Calculated properties

amorphous InGaZnO4 cooled from the melt at 270 K/ps, In atom (bonded to 5 O; 3.88 Å from the defect) at an O vacancy (charge +2; the missing O was bonded to 3 In; nearest metals In at 2.3 Å, In at 2.5 Å, In at 2.7 Å, In at 3.2 Å and Ga at 3.5 Å) / r2SCAN (remark: not checked against measurements; a learned potential made the glass; without the cell's charged background, about 0.2 eV higher per unit of positive charge; with the core hole its sign may differ) / initial-state ΔBE(In 1s) vs. the In mean in the defect-free film: 0.19 eV / In 1s binding energy shift in the initial-state approximation, relative to the same atom without the defect: -0.08 eV
amorphous In-Ga-Zn-O (In:Ga:Zn = 2:1:1), O atom (bonded to 3 In and 1 Zn at 2.00 to 2.31 Å), sample 2, generated by quenching, no defect introduced / r2SCAN with semicore states (remark: such values missed their lab check; a learned potential made the glass) / ¹⁷O NMR quadrupolar coupling parameter C_Q: -1.73 MHz
β-MoB, grain-boundary-free, perfectly rough surfaces (p = 0), orientationally averaged / RPBE + a Boltzmann size-effect model (remark: not checked against measurements; its bulk resistivity comes from a calculation that missed its lab check) / film resistivity ρ at t = 5 nm, T = 295 K: 22.0 μΩ cm / film resistivity ρ at t = 10 nm, T = 295 K: 18.1 μΩ cm / film resistivity ρ at t = 20 nm, T = 295 K: 16.1 μΩ cm / film resistivity ρ at t = 50 nm, T = 295 K: 15.0 μΩ cm
gaseous PbCl4, name: lead tetrachloride / binary-encounter-Bethe (BEB) theory on Hartree-Fock orbitals with an ωB97M-V threshold (remark: not checked against measurements; too low, as an outer core shell is left out) / ionization rate constant Kiz for Maxwellian electrons at Te = 2 eV: 2e-16 m³/s / ionization rate constant Kiz for Maxwellian electrons at Te = 3 eV: 2.2e-15 m³/s / ionization rate constant Kiz for Maxwellian electrons at Te = 5 eV: 1.8e-14 m³/s / ionization rate constant Kiz for Maxwellian electrons at Te = 10 eV: 1e-13 m³/s